First-principles data

Task: estimate the HSE06 result for Cu$_{2}$Sc$_{5}$ (space group C2/c).
Answer: average DOS within approximately ±0.4 eV of the Fermi level 0.643 states/eV per atom

Task: estimate the N12 result for a neutral Ag interstitial in Ag4Cu3 (space group R3m) (28-atom cell).
Answer: average DOS within approximately ±0.4 eV of the Fermi level 0.272 states/eV per atom

Task: estimate the r2SCAN result for Pb$_{Si}$ in α-Ti$_{3}$C$_{2}$Si (1 of 8 replaced).
Answer: average DOS within approximately ±0.4 eV of the Fermi level 0.304 states/eV per atom

Q: What does PBEsol give for Mg$_{Zn}$ in Ga$_{2}$ZnIr$_{3}$ (space group P4/mmm) (1 of 4 replaced)?
A: The average DOS within approximately ±0.4 eV of the Fermi level is 0.206 states/eV per atom.

Task: estimate the vdW-DF-C09 result for O$_{P}$ (6-fold site) in Fe$_{6}$MgP$_{4}$ (space group P$\bar{6}$m2) (1 of 12 replaced) (remark: doubtful: the cells may be in different spin or electronic states, so their differences needn't come from the stated change).
Answer: average DOS within approximately ±0.4 eV of the Fermi level 0.916 states/eV per atom, net magnetic moment of the simulation cell (spin only) 19.37 μB and maximum local spin moment 2.069 μB

Q: What does r2SCAN+SOC give for Al$_{Ga}$ in Ga$_{4}$Pt$_{5}$Ba$_{2}$ (space group Fmmm) (1 of 12 replaced)?
A: The average DOS within approximately ±0.4 eV of the Fermi level is 0.372 states/eV per atom.

Q: What does AM05 give for Ti$_{Ta}$ (site 3 of 3) in NbTa$_{3}$C$_{4}$ (space group R$\bar{3}$m) (16.7% Ti substitution)?
A: The average DOS within approximately ±0.4 eV of the Fermi level is 0.322 states/eV per atom.

Q: What does PBEsol give for Ge$_{As}$ in La$_{2}$AsSe (space group Pmmn) (1 of 8 replaced)?
A: The average DOS within approximately ±0.4 eV of the Fermi level is 0.376 states/eV per atom.

Task: estimate the GAM result for neutral V$_{In}$ (next to 1 Hg and 5 Te) in HgIn$_{4}$Te$_{3}$ (space group P2/c) (32-atom simulation cell).
Answer: average DOS within approximately ±0.4 eV of the Fermi level 0.381 states/eV per atom

Task: estimate the WC result for cupric oxide (space group P4$_{2}$/mmc) (+1.5% biaxial strain in the (001) plane).
Answer: average DOS within approximately ±0.4 eV of the Fermi level 0.549 states/eV per atom

Task: estimate the PBEsol result for FeLaCN (space group P4/nmm).
Answer: average DOS within approximately ±0.4 eV of the Fermi level 0.433 states/eV per atom

Q: What does PBEsol give for Zr substituting for Ni in NiSi2 (space group Fm-3m) (1 in 8)?
A: The average DOS within approximately ±0.4 eV of the Fermi level is 0.377 states/eV per atom.

Q: What does TASK give for Ge$_{S}$ (site 1 of 2) in tantalum disulfide (space group R$\bar{3}$m) (6.25% Ge substitution)?
A: The average DOS within approximately ±0.4 eV of the Fermi level is 0.400 states/eV per atom.

Q: What does r2SCAN+SOC give for AgPdS$_{4}$ (space group P2/c)?
A: The average DOS within approximately ±0.4 eV of the Fermi level is 0.511 states/eV per atom.

Q: What does r2SCAN give for In$_{Ga}$ in GaPd$_{2}$La (space group R$\bar{3}$m) (1 of 8 replaced)?
A: The average DOS within approximately ±0.4 eV of the Fermi level is 0.526 states/eV per atom.

Q: What does PBEsol give for Cd$_{Pt}$ in L10 iron platinum (space group P4/mmm) (1 of 16 replaced)?
A: The average DOS within approximately ±0.4 eV of the Fermi level is 0.767 states/eV per atom, the spin polarization around the Fermi energy is -36.67 % and the maximum local spin moment is 2.906 μB.

Task: estimate the HISS result for neutral In$_{i}$ in In$_{3}$NiPt$_{2}$La$_{3}$ (space group P31m) (27-atom simulation cell) (remark: doubtful: the average over energy may be far from the value at the Fermi level itself, and can even change the other way).
Answer: average DOS within approximately ±0.4 eV of the Fermi level 0.430 states/eV per atom

Task: estimate the r2SCAN+SOC result for Al$_{Ti}$ in L12 Rh$_{3}$Ti (1 of 8 replaced).
Answer: average DOS within approximately ±0.4 eV of the Fermi level 0.833 states/eV per atom

Task: estimate the PBEsol result for Ge$_{Si}$ in IrMn$_{2}$Si (space group F$\bar{4}$3m) (1 of 8 replaced).
Answer: average DOS within approximately ±0.4 eV of the Fermi level 0.653 states/eV per atom, spin polarization around the Fermi energy 81.67 %, net magnetic moment of the simulation cell (spin only) 23.99 μB and maximum local spin moment 2.895 μB

Task: estimate the r2SCAN+D3(BJ) result for TaZrHf$_{2}$S$_{8}$ (space group C2/m).
Answer: average DOS within approximately ±0.4 eV of the Fermi level 0.307 states/eV per atom

Q: What does HSE06+D3(BJ) give for Mo$_{2}$NbSSe$_{5}$ (space group Cm)?
A: The average DOS within approximately ±0.4 eV of the Fermi level is 0.240 states/eV per atom.

Task: estimate the HSE06 result for neutral Se$_{Si}$ in ThSiSe (space group I4/mmm) (30-atom simulation cell) (remark: doubtful).
Answer: average DOS within approximately ±0.4 eV of the Fermi level 0.154 states/eV per atom

Q: What does HSE06 give for Zn$_{Au}$ (next to 1 Au, 1 In and 6 Sn) in Sn$_{3}$InAu$_{2}$ (space group P$\bar{6}$m2) (1 of 12 replaced)?
A: The average DOS within approximately ±0.4 eV of the Fermi level is 0.388 states/eV per atom.

Task: estimate the rVV10 result for Ta$_{4}$Se$_{3}$S$_{5}$ (space group Cm).
Answer: average DOS within approximately ±0.4 eV of the Fermi level 0.483 states/eV per atom, isotropic shear modulus μ (Hill approximation) 20.97 GPa, isotropic Young's modulus in the Voigt–Reuss–Hill (VRH) scheme 54.25 GPa, maximum phonon frequency at Γ (simulation cell) 339.1 cm^-1, ΔH$_{mix}$ relative to TaSe$_{2}$ (R$\bar{3}$m) and TaS$_{2}$ (R$\bar{3}$m) -0.143 meV/atom and isotropic Poisson ratio (VRH) 0.294

Task: estimate the PBEsol result for Ta3V7Ge6 (space group P-62m).
Answer: average DOS within approximately ±0.4 eV of the Fermi level 0.728 states/eV per atom

Task: estimate the PBEsol result for neutral Mo$_{i}$ in Mo$_{3}$Se$_{3}$I (space group R$\bar{3}$) (28-atom simulation cell) (remark: doubtful: the average over energy may be far from the value at the Fermi level itself, and can even change the other way).
Answer: average DOS within approximately ±0.4 eV of the Fermi level 0.354 states/eV per atom

Q: What does PBEsol give for Nb$_{Ta}$ in Au$_{4}$Ta (space group I4/mmm) (1 of 5 replaced)?
A: The average DOS within approximately ±0.4 eV of the Fermi level is 0.467 states/eV per atom.

Q: What does rev-vdW-DF2 give for Pb$_{Al}$ (11-fold site) in Al$_{3}$Pt$_{2}$ (space group P$\bar{3}$m1) (1 of 27 replaced)?
A: The average DOS within approximately ±0.4 eV of the Fermi level is 0.188 states/eV per atom.

Task: estimate the r2SCAN result for Pd$_{4}$ScLa$_{2}$Sb$_{3}$ (space group P$\bar{4}$m2).
Answer: average DOS within approximately ±0.4 eV of the Fermi level 0.489 states/eV per atom

Task: estimate the HSE06 result for Pb$_{Al}$ (site 5 of 5) in Al$_{5}$Ag$_{3}$ (space group P4mm) (1 of 20 replaced).
Answer: average DOS within approximately ±0.4 eV of the Fermi level 0.286 states/eV per atom

Q: What does PBEsol give for Mo$_{Zr}$ in Ni$_{2}$ZrP$_{2}$ (space group I4/mmm) (1 of 5 replaced)?
A: The average DOS within approximately ±0.4 eV of the Fermi level is 0.421 states/eV per atom.

Task: estimate the SG4 result for Sr2Zn2HgAl (space group P-6m2).
Answer: average DOS within approximately ±0.4 eV of the Fermi level 0.619 states/eV per atom